We ran r²SCAN+rVV10 with HSE06 band edges on a RbDyS2 (0001)/rhombohedral Al2O3 (0001) stack (remark: 4f levels left out) and found that its Ev(film) - Ev(substrate) is 2.58 eV and its Ec(film) - Ec(substrate) is -2.48 eV. When Fm-3m Xe(110) on Imma SiB3(010) is calculated with r²SCAN+rVV10 with HSE06 band edges, the Ev(film) - Ev(substrate) is -1.41 eV and the Ec(film) - Ec(substrate) is 3.37 eV. When a Ca2Al2O5 (010)/tetragonal HfO2 (100) stack is calculated with r²SCAN+rVV10 with HSE06 band edges, the Ev(film) - Ev(substrate) is 0.417 eV and the Ec(film) - Ec(substrate) is -0.599 eV. When a PrOCl (001)/Ge (110) stack, fit 3 is calculated with r²SCAN+rVV10 with HSE06 band edges (remark: 4f levels left out), the Ev(film) - Ev(substrate) is -3.15 eV and the Ec(film) - Ec(substrate) is 2.07 eV. We ran r²SCAN+rVV10 with HSE06 band edges on Fm-3m Xe(100) on Fm-3m LuN(100) and found that its Ev(film) - Ev(substrate) is -4.36 eV and its Ec(film) - Ec(substrate) is 1.54 eV. We ran r²SCAN+rVV10 with HSE06 band edges on a LiO (0001)/rhombohedral MoS2 (0001) stack and found that its Ev(film) - Ev(substrate) is 0.0401 eV and its Ec(film) - Ec(substrate) is 2.99 eV. When F-43m ScAuSn(110) on Fm-3m PbTe(110), fit 2 is calculated with r²SCAN+rVV10 with HSE06 band edges, the Ev(film) - Ev(substrate) is 1.01 eV and the Ec(film) - Ec(substrate) is 0.781 eV. When a B4C (010)/LaCuOSe (101) stack is calculated with r²SCAN+rVV10 with HSE06 band edges, the Ev(film) - Ev(substrate) is -0.527 eV and the Ec(film) - Ec(substrate) is 0.632 eV.